Simulation summary

With Boltzmann equation in r²SCAN+rVV10, we obtain for ordered Mg0.5Hg0.5Te in R3m a fraction of the phonon thermal conductivity carried by interband tunneling at 300 K (r2SCAN BTE) of 5.48 %, a ratio of largest to smallest principal lattice thermal conductivity at 300 K from the phonon Boltzmann equation at the r²SCAN level of 1.57, a lattice thermal conductivity along the least conductive direction at 300 K (BTE, r2SCAN) of 1.13 W/(m·K), an average frequency-normalised phonon linewidth at 300 K (Boltzmann transport, r2SCAN) of 5.80 % and a mean phonon thermal conductivity κph at 300 K calculated using r2SCAN with van der Waals corrections of 1.6 W/(m·K).